Computed values

formula	symmetry	case	method	remark	surface energy γ [J m-2]
magnesium silicon arsenide	P4₁2₁2	(2 0 1) facet	r²SCAN	may be polar	0.6
Pt₅Al₂O₄	P3m1	(011̄3) facet	r²SCAN	-	1.6
CrTc₂C₂	P6₃/mmc	(202̄1) facet, without spin polarization	r²SCAN	-	3.3
Rb₂Na₂Sn₂Sb₂BrCl	R3m	(101̄4) facet	r²SCAN	may be polar	0.3
monoclinic rubidium molybdate	-	(1 1 1̄) facet	r²SCAN	-	0.2
CsPrCuTe₃	Cmcm	(1 3 0) facet	r2SCAN+rVV10	-	0.4
Ga₄(O₂)F₁₀	C2/m	(1 1 1) facet	r2SCAN+rVV10	may be polar	0.8
ScZrTc₄	P6₃mc	(0001) facet	r²SCAN	-	2.5
α-molybdenum disilicide	-	(1 1 0) facet	r²SCAN	-	2.3
Li₃BO	Immm	(0 1 2) facet	r²SCAN	perhaps lowered by a distortion	0.5
HgSn₆	Cmcm	(0 0 1) facet	r2SCAN+rVV10	-	0.6
Cr₅C₄N	Amm2	(1 0 2) facet, without spin polarization	r²SCAN	-	3.6
PtGa₂V₂Te₇	P3m1	(0001) facet	r2SCAN+D4	-	0.1
YCuGaSi	Cmcm	(150) surface	r²SCAN	-	1.3
SrHf₃S₆	C2/m	(1 3 0) facet	r2SCAN+rVV10	-	0.8
ordered Hf₂.₅Zr₀.₅N₂	C2/m	(0 0 1) facet	r²SCAN	-	2.4
chalcopyrite ZnGeSb₂	I4̄2d	(1 0 1) facet	r2SCAN+rVV10	-	0.7
La₂MnHfO₆	P2₁/c	(1 1 2̄) facet	r2SCAN+U	-	1.2
Hf₃Cu₄Si₂	P6̄2m	(112̄0) facet	r²SCAN	-	2.2
silver cyanate	P2₁/m	(0 0 1) facet	r2SCAN+rVV10	-	0.4
Mg₄V₂O₉	P3̄c1	(101̄4) facet	r²SCAN	-	0.9
Cs₃Fe₂AuAl₂H₁₂	P1̄	(1 3 0) facet, without spin polarization	r2SCAN+rVV10	-	0.2
magnesium ditelluride	Pnnm	(0 0 1) facet	r2SCAN+rVV10	perhaps lowered by a distortion	0.5
Ti₃Mo	Immm	(1 0 3) facet	r²SCAN	-	2.1